Computed values

OH-terminated m-HfO₂(1̄11) (terminal OH: 2.3 nm⁻², bridging OH: 2.3 nm⁻²), O atom (in C5CrO5; bonded to C; O-C 1.15 Å) of the adsorbed product of the step Cr(CO)6 → Cr(CO)5* + CO, surface coverage 0.76 nm⁻² | r²SCAN ΔSCF on r²SCAN+rVV10 geometries (remark: not checked against measurements; the product may have lower forms; less sure, as electrons probably drifted into a level that the hole pulls down) | O 1s core-electron binding energy shift (ΔCEBE) relative to O bound to C in an isolated Cr(CO)₆ molecule -1.81 eV | final-state term of ΔBE(O 1s) vs. gas-phase Cr(CO)₆ (reference O bonded to C) -0.94 eV